Calculations on ordered CuGa0.5Al0.5Se2 [No. 82] (under +3.6% shear between [110] and [001]) with HSE06 yield a calculated smallest direct gap of 1.738 eV, an energy relative to the unstrained cell of 3.738 meV/atom and a shear stress of 1.507 GPa.

With LDA, we obtain for ZnAg3 [No. 47] (using the MgAg3 cell parameters) a density of states within about 0.2 eV of the Fermi level of 0.301 states/eV per atom and a mean Fermi velocity of 11.10 10⁵ m/s.

Calculations on MgAl2Se4 [No. 121] with HSE06+D3(BJ) yield a calculated band gap of 3.17 eV.

Calculations on ordered Rb0.8K0.2H [No. 166] with r²SCAN yield a volume of 26.1 Å³ per atom.

Calculations on ordered Mg0.5Zn0.5S0.75Te0.25 [No. 160] with PBEsol (remark: doubtful: the gap is so narrow that the bands may be inverted) yield a hole mass (harmonic mean over directions) of 0.348 m_e.

Calculations on Ag2ZnSiSSe3 [No. 8] with PBEsol yield a volume of 22.6 Å³ per atom.

With r²SCAN, we obtain for Mn2Pt3 [I4/mmm] (remark: not the ground state) a density of states within about 0.2 eV of the Fermi level of 0.373 states/eV per atom, a spin polarisation near the Fermi level of 9.87 %, a shear modulus (Hill average) of 74.75 GPa, a Young's modulus (Hill average) of 198.4 GPa, an elastic constant C11 of 306.0 GPa and an elastic constant C12 of 108.3 GPa.

With PBEsol, we obtain for In2Al2NP3 [No. 5] a volume of 19.7 Å³ per atom.

Calculations on TlHHfF6 [No. 1] with r²SCAN (remark: doubtful) yield an electron effective mass of 0.77 electron masses.

Calculations on ordered Si0.1Ge0.9 [No. 119] (uniaxially strained by +0.8% along [110]) with LDA yield a volume of 21.7 Å³ per atom.

Calculations on LuNi4Au [F-43m] with mBEEF yield a volume of 13.3 Å³ per atom.

Calculations on CuSi2P3 [No. 44] with PBEsol yield a volume of 17.7 Å³ per atom.

Calculations on SrN3I [No. 11] with PBEsol yield a lowest optical phonon at the zone centre (negative if imaginary) of 55.41 cm⁻¹, a mean electronic relative permittivity of 3.957 and a long-wavelength refractive index (mean over directions) of 1.989.

Calculations on Hf6Mo2WPd3 [Cmmm] with r²SCAN yield a volume of 18.1 Å³ per atom.

Calculations on Ga2AlInAs3Sb [Cm] with HSEsol+SOC yield a calculated band gap of 0.90 eV.

Calculations on W3In [No. 223] with PBEsol yield a volume of 16.4 Å³ per atom.

Calculations on ordered Ba2.5Ca0.5SrTa2O9 [No. 174] with r²SCAN yield a mean electronic relative permittivity of 3.674, a long-wavelength refractive index (mean over directions) of 1.917 and a birefringence (extraordinary less ordinary index) of -0.086.

Calculations on Mg5ZnTe6 [No. 162] with r²SCAN yield a calculated band gap of 0.31 eV.

Calculations on chalcopyrite silver indium telluride (uniaxially strained by +0.75% along [110]) with HSE06 yield a lowest optical phonon at the zone centre (negative if imaginary) of 32.30 cm⁻¹.

Calculations on In2BiSbS4 [No. 10] with r²SCAN yield a volume of 25.3 Å³ per atom.

With PBEsol, we obtain for double perovskite strontium aluminum tantalate (+2.4% strain along [001], no Poisson relaxation) a lowest optical phonon at the zone centre (negative if imaginary) of -63.05 cm⁻¹.

Calculations on ordered Mg0.5Cd0.5S0.5Se0.5 [No. 25] (+1.6% isotropic strain within the (010) plane) with r²SCAN yield a longest distance from Mg to its first shell of neighbours of 2.568 Å and a strain normal to the (010) plane of -1.459 %.

Calculations on GeSc2Te4 [No. 166] ((0001) biaxial strain, ε∥ = +1.5%, ε⊥ = 0) with r2SCAN+rVV10 yield a lowest optical phonon at the zone centre (negative if imaginary) of 42.01 cm⁻¹.

With LDA, we obtain for Cd2SnGeP4 [I-4] (+1.2% biaxial strain in the (100) plane) an energy relative to the unstrained cell of 1.887 meV/atom and a mean in-plane stress, positive in tension of 1.154 GPa.